DFT results

## Sc5PbB8Bi (space group P3m1)
r²SCAN+rVV10 results
bulk modulus: 104 GPa

## La2LuZr4S10 (space group C2/m)
r²SCAN results
bulk modulus: 90 GPa

## CrGaO3 (space group C2/c)
r²SCAN+U results
bulk modulus: 192 GPa

## TiVTe4 (space group P2/m)
r²SCAN+D4 results
bulk modulus: 30 GPa

## PdCuO2 (space group Pmmm)
r²SCAN results
bulk modulus: 174 GPa

## MnGeO4 (space group P4/m)
r²SCAN results
bulk modulus: 146 GPa

## CaSc8SiS10 (space group P1)
r²SCAN results
bulk modulus: 74 GPa

## Zr2Sb (space group I4/mmm)
r²SCAN results
bulk modulus: 113 GPa